Calculated properties

crystal; space group; system; theory; remark; result
FeB-type hafnium monosilicide; Pnma; -; r2SCAN; -; "mean α_L (100 K) 4.1 ppm/°C; mean α_L (200 K) 6.5 ppm/°C; mean α_L (300 K) 7.4 ppm/°C; mean α_L (400 K) 7.8 ppm/°C; mean α_L (500 K) 8.1 ppm/°C; mean α_L (700 K) 8.3 ppm/°C"
BaSrZn2O2Se2; P3m1; at 300 K; r2SCAN; -; "phononic part of the thermal conductivity for heat flow along the crystallographic a axis 4.3 W m⁻¹ K⁻¹; lattice thermal conductivity along [010] 4.3 W m⁻¹ K⁻¹; κ_L along c 2.2 W m⁻¹ K⁻¹"
AlSiS; R3̄m; -; r2SCAN+rVV10; -; "mean onsite force constant of the aluminum atoms 166 N/m; mean onsite force constant of the silicon atoms 240 N/m; mean onsite force constant of the sulfur atoms 136 N/m"
Sc₂P₃N₇; P4̄2₁m; at 600 K; r2SCAN; -; "cubic anharmonic force as a percentage of the harmonic force at classical thermal displacements 16; percent 4-phonon contribution to τ⁻¹ of heat-carrying phonons 13; 100 × κ_C/(κ_P + κ_C) 22"
CdCN2; R-3m; N 1s core level; HSE06; -; electron binding energy with the valence band edge E_v taken as zero 395.86 eV
potassium beryllium fluoroborate; R3̄c; hole carriers; HSE06 + SOC; -; "S at carrier concentration 1e+18 cm⁻³ and T = 300 K 716 μV/K; S at carrier concentration 1e+19 cm⁻³ and T = 300 K 518 μV/K; S at carrier concentration 1e+20 cm⁻³ and T = 300 K 321 μV/K; S at carrier concentration 1e+21 cm⁻³ and T = 300 K 131 μV/K"
tungsten(VI) oxide; P4̄2₁m; hole carriers; HSE06 + SOC; -; "maximum S²σ/τ at 300 K 16 ×10¹⁰ W/(m K² s); maximum S²σ/τ at 600 K 40 ×10¹⁰ W/(m K² s); maximum S²σ/τ at 900 K 72 ×10¹⁰ W/(m K² s)"
alpha-ZnP2O6; C2/c; electrons; r2SCAN + SOC; -; "S at carrier concentration 1e+18 cm⁻³ and T = 600 K -487 μV/K; S at carrier concentration 1e+19 cm⁻³ and T = 600 K -292 μV/K; S at carrier concentration 1e+20 cm⁻³ and T = 600 K -119 μV/K"
ZnNi₂O₄; I4₁/a; at 600 K; r2SCAN+U; -; "cubic anharmonic force as a percentage of the harmonic force at classical thermal displacements 23; percent 4-phonon contribution to τ⁻¹ of heat-carrying phonons 6; 100 × κ_C/(κ_P + κ_C) 6"
HfTiS₆; Pm; at 600 K; r2SCAN+rVV10; -; "κ_L ∥ a (within one 100 nm grain) 2.7 W m⁻¹ K⁻¹; b-axis lattice thermal conductivity of a single 100 nm grain 4.9 W m⁻¹ K⁻¹; c-axis lattice thermal conductivity of a single 100 nm grain 0.48 W m⁻¹ K⁻¹"
PbTa₂V₂O₁₁; R3̄m; hole carriers; HSE06 + SOC; -; "S at carrier concentration 1e+18 cm⁻³ and T = 300 K 623 μV/K; S at carrier concentration 1e+19 cm⁻³ and T = 300 K 425 μV/K; S at carrier concentration 1e+20 cm⁻³ and T = 300 K 232 μV/K; S at carrier concentration 1e+21 cm⁻³ and T = 300 K 112 μV/K"
Zr₃N₂; Immm; -; r2SCAN; without LO-TO splitting; top zone-centre optical mode 518 cm⁻¹